Hf2Mo3Ge4 (P2_1/c, monoclinic)
functional: PET-OMAD-S (machine-learned potential)
isotropic shear modulus μ (Hill approximation): 73.41 GPa
E_VRH: 192.7 GPa
Poisson's ratio (Hill): 0.312
polycrystalline longitudinal sound velocity: 5.018 km/s
polycrystalline shear wave velocity: 2.622 km/s
Debye temperature from elastic constants: 345.4 K

Zr3Ir2NiZnAl2 (Amm2, orthorhombic)
functional: MACE-MPA-0 (machine-learned potential)
isotropic shear modulus μ (Hill approximation): 52.14 GPa
E_VRH: 139.2 GPa
Poisson's ratio (Hill): 0.335
polycrystalline longitudinal sound velocity: 4.795 km/s
polycrystalline shear wave velocity: 2.386 km/s
Debye temperature from elastic constants: 311.0 K

BaCuGa3 (I4mm, tetragonal)
functional: PET-OMat-S (machine-learned potential)
isotropic shear modulus μ (Hill approximation): 27.48 GPa
E_VRH: 69.69 GPa
C11: 86.99 GPa
C12: 24.72 GPa
C13: 38.08 GPa
C33: 74.84 GPa

Hf2Rh2Au (P4/mbm)
functional: GGA-PBEsol
isotropic shear modulus μ (Hill approximation): 44.18 GPa
E_VRH: 122.6 GPa
C11: 213.3 GPa
C12: 174.6 GPa
C13: 161.9 GPa
C33: 209.4 GPa

Cu2SnSSe2 (Cmc21)
functional: GGA-PBEsol
isotropic shear modulus μ (Hill approximation): 24.60 GPa
E_VRH: 65.91 GPa
Poisson's ratio (Hill): 0.340
polycrystalline longitudinal sound velocity: 4.265 km/s
polycrystalline shear wave velocity: 2.102 km/s
Debye temperature from elastic constants: 252.1 K

KLiMnCl6 (P312, trigonal)
functional: PET-OMat-S (machine-learned potential)
isotropic shear modulus μ (Hill approximation): 6.48 GPa
E_VRH: 16.81 GPa
C11: 25.24 GPa
C12: 10.29 GPa
C13: 8.48 GPa
C33: 20.11 GPa

Na2AgAsS4 (I-4, tetragonal)
functional: SevenNet-l3i5 (machine-learned potential)
isotropic shear modulus μ (Hill approximation): 8.16 GPa
E_VRH: 21.92 GPa
C11: 43.59 GPa
C12: 21.38 GPa
C13: 16.56 GPa
C33: 24.73 GPa

Ca2HFBrCl (I212121)
functional: rVV10
isotropic shear modulus μ (Hill approximation): 19.99 GPa
E_VRH: 49.79 GPa
frequency of the highest optical mode at Γ in the computed cell: 989.4 cm-1
Ca2HFBr2–Ca2HFCl2 mixing energy (P-4m2 endmembers as reference): 10.26 meV atom⁻¹
Poisson's ratio (Hill): 0.245

CoPTe (Pbca, orthorhombic)
functional: SevenNet-0 (machine-learned potential)
isotropic shear modulus μ (Hill approximation): 31.91 GPa
E_VRH: 86.02 GPa
frequency of the highest optical mode at Γ in the computed cell: 335.3 cm-1
Poisson's ratio (Hill): 0.348
polycrystalline longitudinal sound velocity: 4.354 km/s
polycrystalline shear wave velocity: 2.104 km/s

CsK3Na4Se2Te2 (I4mm)
functional: GGA-PBEsol
isotropic shear modulus μ (Hill approximation): 10.04 GPa
E_VRH: 25.69 GPa
frequency of the highest optical mode at Γ in the computed cell: 210.8 cm-1
K2Na2SeTe–Cs2Na2SeTe mixing energy (P4mm endmembers as reference): 5.378 meV atom⁻¹
Poisson's ratio (Hill): 0.280
polycrystalline longitudinal sound velocity: 3.189 km/s

Nb2Pd2SiGe (Pmn21)
functional: PET-OMat-S (machine-learned potential)
isotropic shear modulus μ (Hill approximation): 75.76 GPa
E_VRH: 199.7 GPa
frequency of the highest optical mode at Γ in the computed cell: 350.0 cm-1
NbPdSi–NbPdGe mixing energy (Pnma endmembers as reference): 1.603 meV atom⁻¹
Poisson's ratio (Hill): 0.318
polycrystalline longitudinal sound velocity: 5.683 km/s

SnSi8C (Cm, monoclinic)
functional: GFN1-xTB (tight binding)
isotropic shear modulus μ (Hill approximation): 40.79 GPa
E_VRH: 106.8 GPa
Poisson's ratio (Hill): 0.309
empirically estimated Vickers hardness: 6.159 GPa
polycrystalline longitudinal sound velocity: 7.083 km/s
polycrystalline shear wave velocity: 3.720 km/s